First-principles data

formula & space group & case & theory & remark & tensile surface stress averaged over directions [N/m] \\
\hline
MgZnSeS & No. 160 & (11-20) surface plane, terminated by MgZnSeS over MgZnSeS & r2SCAN meta-GGA & - & 0.1 \\
AgCuS & Pnma & (001) surface, ending in Cu over Ag & r2SCAN meta-GGA & - & -0.1 \\
Sc2Fe3Al & P63/mmc & (10-11) surface, ending in half a plane of Al over ScFe & r2SCAN meta-GGA & - & 1.1 \\
FeHC$_5$O$_4$ & No. 12 & (20-1) surface plane, terminated by O over O and Fe$_2$H$_2$C$_{10}$O$_4$ & r2SCAN meta-GGA & - & 0.7 \\
Chevrel-phase SnMo$_6$Se$_8$ & - & (01-12) surface plane, terminated by Se over half a layer of Se and Mo & r2SCAN meta-GGA & - & 0.2 \\
SrAgP & No. 194 & (0001) surface plane, terminated by half a layer of Sr over AgP & r2SCAN meta-GGA & The ionisation energy lies outside the usual range, so it may be wrong & 0.1 \\
BaIrIn$_2$ & No. 63 & (100) surface plane, terminated by BaIrIn$_2$ over BaIrIn$_2$ & r2SCAN meta-GGA & - & 0.6 \\
Ta$_3$SiC$_2$ & No. 194 & (0001) surface plane, terminated by half a layer of Si over Ta & r2SCAN meta-GGA & - & 3.9 \\